| Crystal | Case | Method | Remark | Charge-state +2 relaxation volume, Fermi level pinned to the valence band edge [Å³] | Trace of the relaxation volume tensor for q = +2, EF at the CBM [Å³] | Rate of change of the formation energy with equibiaxial tensile strain in (001), charge +2, Fermi level at the top of the valence band [meV/%] | First derivative of the defect formation energy with respect to tensile strain, [100] uniaxial stress, q = +2, Fermi level pinned at the top of the valence band [meV/%] |
|---|---|---|---|---|---|---|---|
| ferroelectric orthorhombic HfO2 | V_O–Ti_Hf center, ground-state structure at each charge state q | DD-r2SCAN | not checked against measurements | -4.7 | -1.0 | 21 | -12 |